- Al₆N₄AsP in Cm, #8: TM hole mass (harmonic mean over directions) 0.999 m_e
- Mg₄Sc₃Ag in P4/mmm, #123, Hf replacing Sc (HfSc) (14-fold site), 1-in-12 replacement: r²SCAN+D3(BJ)-ATM density of states within about 0.4 eV of the Fermi level 0.747 states/eV per atom
- V2W3CN4 in P3m1, neutral N vacancy (site 4 of 4), 40-atom cell: DFT-HSE06 density of states within about 0.4 eV of the Fermi level 0.200 states/eV per atom
- Pd₂Ag₂Zn in I4/mmm, #139: DFT-PBEsol bulk modulus 148 GPa
- DyAl in Pm-3m: DFT-PBEsol formation energy -0.38 eV per atom
- Rb₂Te₅ in C2/m, #12, (001) surface, 10.2 Å thick: vdW-DF2 ionization energy 3.60 eV
- Ta2NbMo2S10 in P1, Sb substituting for S (site 5 of 10), 1 in 20: rVV10 substitution energy 2.43 eV
- Fe₂Pt₃Ni in P4/mmm, #123, (110) surface, 5.7 Å thick: HSEsol (remark: doubtful: the run may have ended in a false, metastable or unconverged electronic or spin state) magnetic moment 1.51 μB per atom